Calculated properties

Q: What does DFT-r2SCAN give for Ni3Ir5 (space group P-4m2)?
A: The ΔE$_f$ is 0.01 eV atom⁻¹.

Task: estimate the vdW-DF-cx result for IrTeI (space group P3m1).
Answer: ΔE$_f$ -0.11 eV atom⁻¹

Q: What does DFT-r2SCAN give for ErCu4Al (space group Cmmm)?
A: The ΔE$_f$ is -0.34 eV atom⁻¹.

Task: estimate the DFT-r2SCAN result for Ba2IrPt2 (space group Cmce).
Answer: ΔE$_f$ -0.65 eV atom⁻¹

Q: What does r2SCAN+rVV10 give for barium calcium telluride (BaCa$_4$Te$_5$) (space group R-3m)?
A: The ΔE$_f$ is -1.95 eV atom⁻¹.

Experiment gives Ni3Ge (Pm-3m) a formation enthalpy of -117 kJ/mol.
Q: What does DFT-PBE give for L12 Ni3Ge (space group Pm-3m)?
A: The ΔE$_f$ is -0.28 eV atom⁻¹.

Q: What does r2SCAN+rVV10 give for calcite-type indium orthoborate?
A: The ΔE$_f$ is -2.34 eV atom⁻¹.

Task: estimate the r2SCAN+rVV10 result for BaSeS (space group C2/m).
Answer: ΔE$_f$ -1.63 eV atom⁻¹

Q: What does r2SCAN+rVV10 give for Nd$_2$O$_2$Te (neodymium oxytelluride) (space group I4/mmm)?
A: The ΔE$_f$ is -3.22 eV atom⁻¹.

Q: What does DFT-r2SCAN give for hafnium nitride (Hf$_8$N$_9$) (space group R-3m)?
A: The ΔE$_f$ is -1.74 eV atom⁻¹.

Task: estimate the r2SCAN+rVV10 result for potassium rhodium phosphide (KRh$_2$P$_2$) (space group I4/mmm).
Answer: ΔE$_f$ -0.83 eV atom⁻¹

Task: estimate the r2SCAN+rVV10 result for Tl3SbS3 (space group R3m).
Answer: ΔE$_f$ -0.43 eV atom⁻¹

Task: estimate the r2SCAN+rVV10 result for Al4Hf3S12 (space group C2/m).
Answer: ΔE$_f$ -1.34 eV atom⁻¹

Task: estimate the vdW-DF-cx result for Hf$_2$Br$_6$Cl (space group C2/m).
Answer: ΔE$_f$ -1.42 eV atom⁻¹

Q: What does DFT-r2SCAN give for yttrium indium selenide (YInSe$_2$) (space group R-3m)?
A: The ΔE$_f$ is -1.51 eV atom⁻¹.

Task: estimate the DFT-r2SCAN result for potassium copper sulfide (KCu$_5$S$_3$) (space group Cmcm).
Answer: ΔE$_f$ -0.43 eV atom⁻¹